- monoclinic HfO2 (P2_1/c), Hg replacing Hf (Hg_{Hf}), charge -3, spin 1/2, about C1 symmetry, nucleus: O with 3 Hf at 2.09 to 2.14 Å, 2.59 Å from the atom with the most spin: r2SCAN on HSE06 geometries (remark: this charge is never the stable one) quadrupole coupling eQVzz/h of ¹⁷O 1.65 MHz, net spin on the atom (in its Voronoi cell) 0.050 electrons